Crystal & Case & Theory & Remark & Result \\
\hline
Mo(PF$_{3}$)$_{6}$/SiH$_{3}$Cl thermal ALD process for MoSi$_{2}$ on Si-terminated hexagonal MoSi$_{2}$(10$\bar{1}$1) & doses: 10 Pa for 2 s then 100 Pa for 10 s, with 5 s purges & a mean-field microkinetic model on r2SCAN+rVV10//rev-vdW-DF2 (worse than guessing on published processes) & this model missed its lab check; no growth of MoSi2; that may be false, as this functional puts deposition too far uphill & net GPC (Mo, 100 °C) 0.00 atoms/nm²; net GPC (Si, 100 °C) 0.00 atoms/nm²; net GPC (Mo, 200 °C) 0.00 atoms/nm²; net GPC (Si, 200 °C) 0.00 atoms/nm²; net GPC (Mo, 300 °C) 0.00 atoms/nm²; net GPC (Si, 300 °C) 0.00 atoms/nm² \\
thermal ABC-type ALD of Mo$_{5}$Si$_{3}$ (A = MoF$_{5}$, B = SiHCl$_{3}$, C = H$_{2}$) on Si-terminated Mo$_{5}$Si$_{3}$(110) & doses: 10 Pa for 2 s then 100 Pa for 10 s then 100 Pa for 10 s, with 5 s purges & a mean-field microkinetic model on rev-vdW-DF2 (worse than guessing on published processes) & this model missed its lab check; growth from the precursor alone may be false; saturation is unsure, as dense layers rebuild the surface; no growth of Mo5Si3; that may be false, as this functional puts deposition too far uphill; the outcome rests on a by-product's vapour pressure, which is very unsure & net GPC (Mo, 100 °C) 0.00 atoms/nm²; net GPC (Si, 100 °C) 0.00 atoms/nm² \\
Mo thermal ALD on Mo(111) with Mo(N(CH$_{3}$)$_{2}$)4 as the precursor and N$_{2}$H$_{4}$ as the co-reactant & doses: 10 Pa for 2 s then 100 Pa for 10 s, with 5 s purges & a mean-field microkinetic model on r2SCAN+rVV10//rev-vdW-DF2 (worse than guessing on published processes) & this model missed its lab check; the model has no sink for the precursor's carbon, so any that stays limits growth; saturation is unsure, as dense layers rebuild the surface; no growth of Mo, with solid MoC favoured; that may be false, as this functional puts deposition too far uphill & net GPC (Mo, 400 °C) 0.11 atoms/nm² \\